Calculated properties

formula & symmetry & system & functional & result \\
\hline
monoclinic Cs2TiCl4Br2 & C2/m, #12 & on the lattice of Cs2HfCl4Br2 & vdW-DF2 & lowest optical phonon at the zone centre (negative if imaginary) 34.16 cm⁻¹ \\
cubic Mg-Hf-Ir-Ga compound MgHfIrGa & F-43m, #216 & - & PBEsol & calculated band gap 1.05 eV \\